Calculated properties

compound	case	method	VBM depth below vacuum [eV]
B-ditantalum pentoxide	(001) surface plane, 13.4 Å film	SG4	8.29